First-principles data

Fe2Co3Si (space group P-3m1) by DFT (r2SCAN) (remark: without LO-TO splitting) -> highest zone-center phonon 329 cm-1
monoclinic Rb<sub>2</sub>SiGeH<sub>6</sub> (space group Pm, No. 6) by N12 -> volume 19 Å³/atom